First-principles data

| Compound | Symmetry | Case | Functional | Remark | Result |
|---|---|---|---|---|---|
| one He atom on free-standing monolayer h-BN with a four-atom hole (one N and its three neighbours) whose 6 rim atoms each carry one H | - | at the transition state for passing through | r²SCAN+rVV10 | - | widening of the opening (mean in-plane move of the nearest N atoms away from the guest) 0.01 Å |
| the reaction AlH3(N(CH3)3)* → AlH3* + N(CH3)3* on Rh(111) precovered with 9.9 F per nm² | - | 1.01 nm² cell | RPBE//rev-vdW-DF2 | any barrier to entering the layer is left out | energy of the transition state relative to the gas-phase reactant 0.23 eV |
| oxygen vacancy with 2 incorporated fluorine atoms near the interface of monoclinic HfO2(001) on amorphous SiO2 | - | depth in a-SiO2 = 0.6 Å, relative to interface 1 | HSE06 | one site in one model; involves a charge at which the stack's own anions bond to each other; this method missed its lab check | transition level above valence band of monoclinic HfO2 (+2/0) 1.02 eV |
| m-HfO2 | - | O-site Se, threefold-coordinated O site, neutral, Se relaxed away from the lattice site | HSE06 | - | on-site force constant of Se (softest direction) 8.6 eV/Å²; on-site force constant of Se (intermediate direction) 12.8 eV/Å²; on-site force constant of Se (stiffest direction) 33.1 eV/Å² |
| wurtzite GaN | P63mc | Si on Ga's site next to a vacancy of Ga, net spin 2 μB at charge 0 and 1 μB at charge -1 | HSE06 | the spin is unsure; such values missed their lab check | emission width at 0 K (hole capture at charge -1) 0.33 eV |
| O-covered Ir(111) (0.25 ML, fcc sites, 2×2) | - | surface Ir atom (bonded to 9 Ir, and to N of the adsorbate; 1.1 Å below the adsorbate-free surface's top heavy atom) beside intact adsorbed tBuNH2, adsorbed at a surface density of 0.98 × 10¹⁴ per cm² | r²SCAN on r²SCAN+rVV10 geometries | - | Bader charge of Ir (ground state) 0.12 e; Bader charge of Ir (with the core hole, counting its charge) -0.04 e |
| scission of chemisorbed Ti(C6H6) into adsorbed Ti and adsorbed C6H6 on N/Ti-terminated TiN(100) | - | - | rev-vdW-DF2 | - | Ti-C distance in the transition state (breaking bond) 3.02 Å; magnitude of the transition state's imaginary frequency (rigid slab) 77 cm-1; net Bader charge on the adsorbate in the transition state 0.31 e; zero-point correction to the forward barrier -0.01 eV |
| anatase TiO2 | I41/amd | Mg on Ti's site next to interstitial H, charge 0, spin 1/2, about Cs symmetry, nucleus: O with 2 Ti at 2.06 Å and 1 Mg at 2.18 Å, with the most spin | HSE06 | this charge is never the stable one | isotropic ¹⁷O hyperfine coupling a -49.0 MHz; axial ¹⁷O hyperfine coupling b (A∥ = a + 2b) -131 MHz; quadrupole coupling eQVzz/h of ¹⁷O -14.8 MHz; field-gradient asymmetry η 0.30; net spin on the atom (in its Voronoi cell) 0.895 electrons; net s spin on the atom (in its PAW sphere) 0.013 electrons |
| As on Al's site near the interface of Al2O3 on cation-terminated In0.5Ga0.5As(001) | - | 5.8 Å into the amorphous Al2O3 from interface 1, the upper cation-terminated (001) face of In0.5Ga0.5As against Al2O3, at a site bonded to 5 O | HISS | one site in one model; shallow levels aren't counted; includes a wider rearrangement of the stack | stable charge across the gap of In0.5Ga0.5As 0.00 e |
| pristine Mo(110) | - | band of the symmetric Ru-C stretch of CH2 bonded to C and Ru (one mode per cell) at the reacting site after the step Ru(dmbd)(CO)3 → Ru(dmbd)(CO)2* + CO* (dmbd = 2,3-dimethylbutadiene), in-plane cell area of 1.1 nm² | PBEsol | not checked against measurements; the product may have lower forms | infrared intensity (per cell, field normal to the surface) 1.2 km/mol |
| the reaction SiH3CH3* → CH3* + SiH3* on Si-terminated Mo3Si(110) precovered with 5.9 I per nm² | - | 1.35 nm² cell | harmonic transition-state theory on optB88-vdW//rev-vdW-DF2 | the same calculation in rev-vdW-DF2 missed its lab check on clean surfaces' barriers; an adsorbed state may be short-lived; the layer rearranges into a higher form than its reference, and a lower one may exist | log10 of the backward rate constant in s⁻¹ (300 °C, per site at unit coverages) 10.0 |
| a-InGaZnO (In:Ga:Zn = 2:3:1) | - | In atom (bonded to 5 O; to 6 O without the defect; 2.25 Å from the defect) at an O vacancy with one H 2.9 Å away (charge -1; as H on metal; the missing O was bonded to 1 In and 2 Ga; the metals nearest to the vacant site are Ga at 1.4 Å, Ga at 1.6 Å, In at 2.2 Å, Ga at 2.8 Å and Ga at 3.5 Å) | r2SCAN | not checked against measurements; a learned potential made the glass; metals trap two of the electrons, and in HSE06 such forms are almost never as stable as charge +1; without the cell's charged background, about 0.2 eV higher per unit of positive charge; with the core hole its sign may differ | initial-state In 1s binding-energy shift (relative to its element's mean in the defect-free film) 0.69 eV; initial-state In 1s binding-energy shift (relative to the same atom without the defect) 0.42 eV |